Computed values

tetragonal Ni4Cu5 (I4/mmm, #139) by PET-OMat-S (machine-learned potential) (remark: without LO-TO splitting) -> highest-frequency Γ mode without LO–TO splitting 256 1/cm
tetragonal Hf4MoPd3 (P4/mmm, #123) by PET-OMAD-S (machine-learned potential) (remark: without LO-TO splitting) -> highest-frequency Γ mode without LO–TO splitting 199 1/cm
rhombohedral Cd3Hg2S2Te3 (R3m, #160) by PBEsol (remark: without LO-TO splitting) -> highest-frequency Γ mode without LO–TO splitting 278 1/cm
tetragonal CdZn4Te5 (I-4, #82) by PET-OMat-S (machine-learned potential) (remark: without LO-TO splitting) -> highest-frequency Γ mode without LO–TO splitting 169 1/cm
ScPtNiGa (P-6m2) by MACE-MPA-0 (machine-learned potential) (remark: without LO-TO splitting) -> highest-frequency Γ mode without LO–TO splitting 234 1/cm
rhombohedral Sc4Co2Au (R-3m, #166) by PBEsol (remark: without LO-TO splitting) -> highest-frequency Γ mode without LO–TO splitting 267 1/cm
Ta4NbW (P4/mmm) by MACE-MPA-0 (machine-learned potential) (remark: without LO-TO splitting) -> highest-frequency Γ mode without LO–TO splitting 187 1/cm
hexagonal HfTiPd4Al2 (P-6m2, #187) by PBEsol (remark: without LO-TO splitting) -> highest-frequency Γ mode without LO–TO splitting 338 1/cm
monoclinic VSnS4 (P2/c, #13) by rVV10 (remark: without LO-TO splitting) -> highest-frequency Γ mode without LO–TO splitting 354 1/cm
V3Cr4 (R3m) by SevenNet-l3i5 (machine-learned potential) (remark: without LO-TO splitting) -> highest-frequency Γ mode without LO–TO splitting 317 1/cm
cubic YPdNiIn (F-43m, #216) by PBEsol (remark: without LO-TO splitting) -> highest-frequency Γ mode without LO–TO splitting 186 1/cm
tetragonal LaIrRhAs2 (P4/nmm, #129) by PBEsol (remark: without LO-TO splitting) -> highest-frequency Γ mode without LO–TO splitting 266 1/cm